## 4H-silicon carbide (P6_3mc, no. 186), Ga_Si defect, 4H host, 0 charge state, spin-1/2 center at the silicon h site, symmetry close to C1
r2SCAN on HSE06 geometries results
total spin population on the C atoms: 0.95 electrons
total spin population on the Ga atoms: 0.02 electrons
total spin population on the Si atoms: 0.03 electrons

## CH3N(CH2)CCH2 on Si-terminated NiSi2(111)
RPBE//rev-vdW-DF2 results
remark: the same calculation in rev-vdW-DF2 missed its lab check
formation energy relative to CH4(g), NH3(g) and H2(g): 5.69 eV